Computed values

Q: What does CHGNet 0.3.0 (machine-learned potential) give for TaLaN2F2 (Cmc2_1) (strained +1.12% in shear between [001] and [010])?
A: The energy difference ΔE with respect to the unstrained lattice is 0.155 meV/atom and the shear stress is 0.293 GPa.

Task: estimate the PET-OMat-S (machine-learned potential) result for Cr2Hg4As3I3 (Pm) (-1.5% (100) biaxial strain).
Answer: energy difference ΔE with respect to the unstrained lattice 1.314 meV/atom and half-trace of the in-plane stress tensor (compression negative) -0.422 GPa

Task: estimate the PET-OMAD-S+D3(BJ) (machine-learned potential) result for WSnO5 (Pm) (strained +3% in shear between [001] and [010]) (remark: doubtful: the cells may differ in a second way, such as a distortion that only some of them made, so their differences needn't come from the stated change).
Answer: energy difference ΔE with respect to the unstrained lattice 0.039 meV/atom

Task: estimate the rVV10 result for Sc2Ge2Se2S3 (P3m1) (+1% biaxial strain parallel to (0001), zero out-of-plane strain).
Answer: energy difference ΔE with respect to the unstrained lattice 1.730 meV/atom and half-trace of the in-plane stress tensor (compression negative) 1.284 GPa

Task: estimate the PET-OMAD-S (machine-learned potential) result for CuInO2 (copper indium oxide) (R3m) (ε_[11-20] = +0.75%, uniaxial).
Answer: energy difference ΔE with respect to the unstrained lattice -0.118 meV/atom and uniaxial tensile stress (negative in compression) -0.265 GPa

Q: What does PBEsol+U give for Ti2LaKO6 (Amm2) (+2% biaxial strain parallel to (001), zero out-of-plane strain) (remark: doubtful)?
A: The energy difference ΔE with respect to the unstrained lattice is 12.29 meV/atom and the half-trace of the in-plane stress tensor (compression negative) is 8.233 GPa.

Q: What does PET-MAD-S 1.6 (machine-learned potential) give for GaIn6Te6Se (R3m) (+1% (0001) biaxial strain)?
A: The energy difference ΔE with respect to the unstrained lattice is 1.101 meV/atom and the half-trace of the in-plane stress tensor (compression negative) is 0.590 GPa.

Task: estimate the PET-OMat-S (machine-learned potential) result for MgSnO3 (R3c) (-3% uniaxial strain along [0001], other dimensions held).
Answer: energy difference ΔE with respect to the unstrained lattice 8.010 meV/atom and uniaxial tensile stress (negative in compression) -7.566 GPa

Q: What does CHGNet 0.3.0 (machine-learned potential) give for SiGe3O8 (C2) (+1% uniaxial strain along [100])?
A: The energy difference ΔE with respect to the unstrained lattice is 0.163 meV/atom and the uniaxial tensile stress (negative in compression) is 0.372 GPa.

Task: estimate the PBEsol result for wolframite-type scandium tantalate (-4.5% biaxial strain parallel to (001), zero out-of-plane strain).
Answer: energy difference ΔE with respect to the unstrained lattice 65.57 meV/atom and half-trace of the in-plane stress tensor (compression negative) -21.55 GPa

Task: estimate the PET-OMAD-S (machine-learned potential) result for In4NAs3 (R3m) (-1.2% (10-10) biaxial strain).
Answer: energy difference ΔE with respect to the unstrained lattice 2.491 meV/atom and half-trace of the in-plane stress tensor (compression negative) -1.304 GPa

Task: estimate the Stillinger-Weber (force field) result for CdS (cadmium sulphide) (P6_3mc) (+1.5% biaxial strain parallel to (10-10), zero out-of-plane strain).
Answer: energy difference ΔE with respect to the unstrained lattice 5.124 meV/atom and half-trace of the in-plane stress tensor (compression negative) 2.155 GPa

Task: estimate the PBEsol result for Ti6VSiC4 (P-6m2) (+3% biaxial strain in the (10-10) plane, other dimensions held) (remark: doubtful).
Answer: energy difference ΔE with respect to the unstrained lattice 25.91 meV/atom

Task: estimate the PBEsol result for a sheet of GeSb2SeTe3 (-1% uniaxial strain along a shortest lattice vector).
Answer: energy difference ΔE with respect to the unstrained lattice 0.761 meV/atom and 2D uniaxial stress σ (positive in tension) -0.980 N/m

Task: estimate the PET-MAD-S 1.6 (machine-learned potential) result for 2H-CuGaO2 (P63/mmc) (+3% biaxial strain in the (0001) plane, other dimensions held).
Answer: energy difference ΔE with respect to the unstrained lattice 19.48 meV/atom and half-trace of the in-plane stress tensor (compression negative) 8.931 GPa

Task: estimate the Stillinger-Weber (force field) result for ordered Cd0.8Zn0.2Te (Cm) (-1.5% (001) biaxial strain).
Answer: energy difference ΔE with respect to the unstrained lattice 3.417 meV/atom and half-trace of the in-plane stress tensor (compression negative) -1.125 GPa

Q: What does PET-OMAD-S (machine-learned potential) give for SnCuAg (I4/mmm) (ε_[110] = -2.4%, uniaxial)?
A: The energy difference ΔE with respect to the unstrained lattice is 2.852 meV/atom and the uniaxial tensile stress (negative in compression) is -2.277 GPa.

Q: What does MACE-MPA-0 (machine-learned potential) give for t-zirconium dioxide (ε_[001] = -1.2%, uniaxial)?
A: The energy difference ΔE with respect to the unstrained lattice is 1.445 meV/atom and the uniaxial tensile stress (negative in compression) is -3.349 GPa.

Task: estimate the PBEsol result for RuCoAl (Cmcm) (+3% biaxial strain in the (001) plane, other dimensions held) (remark: doubtful).
Answer: energy difference ΔE with respect to the unstrained lattice 30.34 meV/atom

Q: What does EAM (force field) give for A15 Mo3Al (Pm-3n) (-1.2% biaxial strain in the (001) plane)?
A: The energy difference ΔE with respect to the unstrained lattice is 6.296 meV/atom and the half-trace of the in-plane stress tensor (compression negative) is -5.166 GPa.

Q: What does MACE-MPA-0 (machine-learned potential) give for Al3GaSc2N6 (Cm) (ε_[100] = +1%, uniaxial)?
A: The energy difference ΔE with respect to the unstrained lattice is 0.575 meV/atom and the uniaxial tensile stress (negative in compression) is 1.836 GPa.

Task: estimate the Stillinger-Weber (force field) result for ZnS (zinc sulphide) (P6_3mc) (+0.8% (11-20) biaxial strain).
Answer: energy difference ΔE with respect to the unstrained lattice 0.742 meV/atom and half-trace of the in-plane stress tensor (compression negative) 0.749 GPa

Task: estimate the GFN1-xTB (tight binding) result for Ti6CN5 (P2/m) (+0.8% (001) biaxial strain).
Answer: energy difference ΔE with respect to the unstrained lattice 1.847 meV/atom and half-trace of the in-plane stress tensor (compression negative) 3.134 GPa

Q: What does PBEsol give for SnZr3Ba4O12 (P4/mmm) (+1% (001) biaxial strain)?
A: The energy difference ΔE with respect to the unstrained lattice is 3.037 meV/atom and the half-trace of the in-plane stress tensor (compression negative) is 3.316 GPa.